DFT results

compound; system; theory; result
HfO2:Bi (Pca2₁, 12.5% cation-site substitution, 3.12% of O sites vacant for charge balance); 0 GPa, Hf28Bi4O62 quasirandom supercell, single configuration; r2SCAN+rVV10; "mean Born effective charge of Bi 4.53 e; mean Born effective charge of Hf 5.23 e; mean Born effective charge of O -2.65 e"
Bi-doped monoclinic ZrO2 (P21/c) with Bi on 18.8% of cation sites and charge-compensating vacancies on 4.69% of O sites; 0 GPa, Zr26Bi6O61 quasirandom supercell, single configuration; r2SCAN+rVV10; "mean Born effective charge of Bi 4.45 e; mean Born effective charge of Zr 5.33 e; mean Born effective charge of O -2.71 e"